a parallel bilayer of H-MoTe2 sliding from AbA BcB to AbA CaC stacking, sites lettered from the bottom, anions in capitals; rev-vdW-DF2 (remark: not checked against measurements); fixed lattice constant (a = a_monolayer) 3.523 Å; shift in the vacuum electrostatic potential step, Δ(V_above − V_below) 116.4 mV; switchable P_2D (half the absolute change in vertical dipole per area) 0.515 pC/m; 2D elastic tensor component C11 of one layer 88.5 N/m; 2D elastic tensor component C12 of one layer 19.6 N/m